DFT (r2SCAN) predicts that CdO in Fm-3m (+0.75% uniaxial strain along [001]) has an E_strain of 0.300 meV/atom and an axial stress under uniaxial loading (tensile positive) of 1.062 GPa.

rigid-ion Morse (force field) predicts that Ruddlesden-Popper SnBa2O4 in #139 (+2% uniaxial strain along [110], other dimensions held) has an E_strain of 3.815 meV/atom and an axial stress under uniaxial loading (tensile positive) of 3.643 GPa.

DFT (r2SCAN) predicts that Cu5Ir in #155 (-2.25% biaxial strain in the (10-10) plane, other dimensions held) (remark: doubtful) has an E_strain of 17.06 meV/atom.

MACE-MPA-0 (machine-learned potential) predicts that Hf2TiRu in P4/mmm (+1.5% biaxial strain in the (001) plane, other dimensions held) has an E_strain of 7.892 meV/atom and a mean in-plane stress σ∥ (positive = tensile) of 4.434 GPa.

DFT (r2SCAN) gives β-Ga2Se3 in Cc (+1% uniaxial strain along [010], other dimensions held) an E_strain of 0.355 meV/atom and an axial stress under uniaxial loading (tensile positive) of 0.582 GPa.

DFT (r2SCAN) gives cubic CoGe (+1.5% biaxial strain in the (111) plane) an E_strain of 5.246 meV/atom and a mean in-plane stress σ∥ (positive = tensile) of 4.718 GPa.

PET-MAD-S 1.6 (machine-learned potential) predicts that Ni2PtAl3 in P3m1 (+0.5% biaxial strain in the (10-10) plane) has an E_strain of 0.551 meV/atom and a mean in-plane stress σ∥ (positive = tensile) of 1.308 GPa.

rigid-ion Morse (force field) predicts that Mg2SnO4 in C2/m (+1.5% uniaxial strain along [100], other dimensions held) has an E_strain of 1.519 meV/atom and an axial stress under uniaxial loading (tensile positive) of 2.740 GPa.

DFT (r2SCAN) gives Y2Si2O7 in Fd-3m (+0.5% uniaxial strain along [110]) an E_strain of 0.238 meV/atom and an axial stress under uniaxial loading (tensile positive) of 1.753 GPa.

DFT-PBEsol gives Cu2AuGaSe4 in I-42m (-1% biaxial strain in the (100) plane) an E_strain of 0.338 meV/atom and a mean in-plane stress σ∥ (positive = tensile) of -0.283 GPa.

r2SCAN-L gives tetragonal YSi2 (+3.6% biaxial strain in the (001) plane) (remark: doubtful) an E_strain of 4.578 meV/atom.

MACE-MPA-0 (machine-learned potential) gives PdNi3B2 in Fmm2 (+2% uniaxial strain along [100]) an E_strain of 2.883 meV/atom and an axial stress under uniaxial loading (tensile positive) of 4.816 GPa.

DFT (r2SCAN) gives AuSi2 in #61 (+3% shear strain between [100] and [001]) an E_strain of 2.764 meV/atom and a shear stress σs of 1.687 GPa.

PET-OMAD-S (machine-learned potential) gives In5LiS4Se4 in #111 (-1% uniaxial strain along [110]) an E_strain of 0.444 meV/atom and an axial stress under uniaxial loading (tensile positive) of -0.564 GPa.

DFT (r2SCAN) predicts that Bi2ZnBa2 in #72 (-1.2% uniaxial strain along [010]) has an E_strain of 1.192 meV/atom and an axial stress under uniaxial loading (tensile positive) of -0.775 GPa.

PET-MAD-S 1.6 (machine-learned potential) gives Ga2CuPtSr in #129 (+1.5% biaxial strain in the (001) plane) an E_strain of 2.288 meV/atom and a mean in-plane stress σ∥ (positive = tensile) of 1.275 GPa.

DFT-PBEsol predicts that GaFe6Ge in #123 (+3% biaxial strain in the (001) plane) has an E_strain of 9.376 meV/atom and a mean in-plane stress σ∥ (positive = tensile) of 3.311 GPa.

PET-OMat-S (machine-learned potential) predicts that MoIr2Co in Ama2 (+1% uniaxial strain along [100]) has an E_strain of 1.884 meV/atom and an axial stress under uniaxial loading (tensile positive) of 4.346 GPa.

DFT-PBEsol gives a sheet of WS2 (-1% biaxial strain in its plane) an E_strain of 3.673 meV/atom and an average in-plane stress (tensile positive) of -1.942 N/m.

DFT-PBEsol predicts that ordered Ir2Te1.25S1.75 in #1 (+2.4% biaxial strain in the (001) plane) has an E_strain of 19.64 meV/atom and a mean in-plane stress σ∥ (positive = tensile) of 6.889 GPa.

DFT-PBEsol gives Ag2CdGeTe4 in I-42m (-4.5% uniaxial strain along [100], other dimensions held) an E_strain of 12.21 meV/atom and an axial stress under uniaxial loading (tensile positive) of -2.815 GPa.

DFT-PBEsol gives TiSb3P in #6 (+2% uniaxial strain along [010]) (remark: doubtful) an E_strain of 2.885 meV/atom.

PET-MAD-S 1.6 (machine-learned potential) gives ScSi2 in #63 (+4.5% shear strain between [010] and [100]) an E_strain of 10.50 meV/atom and a shear stress σs of 4.357 GPa.

GFN1-xTB (tight binding) gives NiSi2 in Fm-3m (-0.75% biaxial strain in the (001) plane) an E_strain of -0.099 meV/atom and a mean in-plane stress σ∥ (positive = tensile) of 0.038 GPa.